First-principles data

Task: estimate the DFT-HSE06 result for an O vacancy with 2 La in place of Hf and Zr beside it near the interface of orthorhombic Hf0.5Zr0.5O2(100) on amorphous Al2O3 (in the amorphous Al<sub>2</sub>O<sub>3</sub>, 0.0 Å away from interface 1) (remark: one site in one model).
Answer: net spin polarization N↑ − N↓ in charge state 0 0.00 μB

Task: estimate the DFT-HSE06 result for a lanthanum atom occupying a zirconium lattice site adjacent to a germanium atom occupying a zirconium lattice site in monoclinic ZrO<sub>2</sub> (most favourable atomic arrangement for each defect charge) (remark: the pair may not be bound; its two charges lie on unlike sites or axes; not checked against measurements).
Answer: (−/3−) thermodynamic transition level above the valence band edge 4.19 eV, pressure coefficient of the (-1/-3) charge transition level with respect to the valence band edge 54 meV/GPa and pressure coefficient of E<sub>C</sub> − ε(-1/-3) -57 meV/GPa

Task: estimate the RPBE//r²SCAN+rVV10 result for the reaction O-Mn(iPr-amd)* + NH3 → O-Mn(NH2)* + HiPr-amd (co-reactant's ligand exchange; following O-H* + Mn(iPr-amd)2 → O-Mn(iPr-amd)* + HiPr-amd; the grafted Mn is bonded to one O and one OH of the surface; iPr-amd = N,N'-diisopropylacetamidinato) on α-cristobalite SiO2(101) with 4.9 single silanols per nm² (1.63 nm² cell) (remark: r2SCAN+rVV10 missed its lab check on barriers; a barrierless path may exist).
Answer: transition-state energy relative to the adsorbed state 0.97 eV, ΔE‡ measured from the infinitely separated reactants 0.43 eV and reverse reaction barrier relative to the adsorbed product state 0.09 eV

Q: What does r²SCAN+rVV10 give for a free-standing (0001) film of 6 cation layers cut from hexagonal (P-3m1) La<sub>2</sub>O<sub>3</sub> (Miller indices refer to a 3.9 × 3.9 × 6.1 Å cell, 2×2 supercell, clean surfaces) (remark: the same calculation in HSE06 missed its lab check; the k-mesh can miss a band edge)?
A: The ionization energy from the bulk VBM averaged over both surfaces is 5.68 eV.

Q: What does r²SCAN+rVV10 give for the band of the rock of CH3 bonded to Si (the higher in wavenumber of 2 such; one mode per cell) at the reacting site after the step SiMe3* → SiMe2* + Me* (earlier: SiMe3(NMe2) dissociates at its bond to NMe2) on clean Ru(0001) (in-plane cell area of 1.0 nm²) (remark: not checked against measurements; the product may have lower forms)?
A: The integrated IR absorption intensity per cell, polarised along the surface normal is 16 km/mol.

Task: estimate the DFT-r2SCAN result for near-interface V_Ge in a SiO<sub>2</sub>/Si<sub>0.5</sub>Ge<sub>0.5</sub>(001) stack (Si<sub>0.5</sub>Ge<sub>0.5</sub> strained to the Si lattice) (9.0 Å into Si<sub>0.5</sub>Ge<sub>0.5</sub> from interface no. 2, site having 2 Ge and 2 Si atoms as bonding partners) (remark: one site in one model; one charge is only metastable; a nearby site is lower; a lower state of another sort isn't counted; not converged with the cell's size; the same calculation in HSE06 missed its lab check).
Answer: energy of the 0/-1 transition level relative to the valence-band edge of Si<sub>0.5</sub>Ge<sub>0.5</sub> -0.02 eV

Q: What does rev-vdW-DF2 give for solid Cr(C5H7O3)3 (C5H7O3 has SMILES COC(=O)C=C(C)[O-]) (hypothetical molecular crystal isostructural with its aluminum counterpart, space group P-1, 2 formula units per primitive cell) (remark: this method missed its lab check on differences between like compounds; melting and decomposition are ignored; this method overstates metal-organics' vapor pressures, on average over tenfold; a very soft mode may overstate the entropy and pressure; this functional's sublimation energies depend on the pseudopotentials)?
A: The base-10 logarithm of the vapor pressure in Pa at 25 °C is -3.8, the base-10 logarithm of the vapor pressure in Pa at 75 °C is -0.3, the base-10 logarithm of the vapor pressure in Pa at 125 °C is 2.3, the base-10 logarithm of the vapor pressure in Pa at 175 °C is 4.3 and the T<sub>subl</sub> at p<sub>sat</sub> = 1 Torr is 395 K.

Task: estimate the optB86b-vdW on r²SCAN geometries result for Zn migration by the vacancy mechanism in PtAl2 [Fm-3m] (on Al's site, paired with a vacancy of Al, rich limits set by the pure elements or spontaneous vacancies, ignoring other compounds) (remark: the same calculation in r2SCAN missed its lab check; diffusion in real samples may be far faster).
Answer: diffusion activation energy at the equilibrium vacancy concentration under Pt-rich conditions 1.91 eV and diffusion activation energy at the equilibrium vacancy concentration under Al-rich conditions 3.23 eV

Task: estimate the optB88-vdW//rev-vdW-DF2 result for the reaction SiCl4* → SiCl3* + Cl* on Ru/Si-terminated CsCl-type RuSi(110) precovered with 14.4 Si per nm² (0.97 nm² cell) (remark: the same calculation in rev-vdW-DF2 missed its lab check on clean surfaces' barriers; the surface itself rearranges; DFT didn't follow the whole path).
Answer: transition-state energy relative to the separately adsorbed products 1.70 eV

Task: estimate the rev-vdW-DF2 result for the band of the N-H stretch of NH bonded to two Mo and N (one mode per cell) at the reacting site after the step N2H4 → NHNH2* + H* (N2H4 dissociates at a bond to H) on Mo(110), with half a layer of O in threefold hollows (2×1) (1.1 nm² cell) (remark: the product may have lower forms).
Answer: ⟨d⟩ of the stretching bonds 1.032 Å

Task: estimate the DFT-PBEsol result for Ruddlesden-Popper Sr<sub>5</sub>Ti<sub>4</sub>O<sub>13</sub> with Sr-site Ca substitution (x = 4/2 per formula unit) (lowest-energy configuration found, zero stress, space group C2221) (remark: not checked against measurements).
Answer: frequency of the lowest optical mode at Γ in the 44-atom cell without LO-TO splitting 31 cm^-1 and Gamma-point frequency of the top optical branch (44-atom cell, nonanalytic term omitted) 815 cm^-1

Q: What does r²SCAN+rVV10//rev-vdW-DF2 give for the reaction Ir(C2H4)2(Cp)* → Ir(C2H4)2* + (Cp)* on Ir(211) precovered with 7.7 O per nm² (1.82 nm² cell) (remark: the same calculation in rev-vdW-DF2 missed its lab check on clean surfaces' barriers; the barrier may be too high, as the path starts above the reactants' lowest state; a lower path may have been missed; DFT didn't follow the whole path)?
A: The energy barrier for the surface reaction from the adsorbed initial state is 1.26 eV.